Task: estimate the Boltzmann equation in r²SCAN+U result for Cr3LaO6 (#12) (temperature: 600) (remark: without scattering by spins).
Answer: isotropically averaged lattice contribution to the thermal conductivity at 600 K (DFT+U, r2SCAN functional) 8.80 W/mK, lattice thermal conductivity along the least conductive direction at 600 K (BTE, r2SCAN+U) 5.78 W/mK and κL,max/κL,min at 600 K from the r²SCAN+U phonon BTE 2.03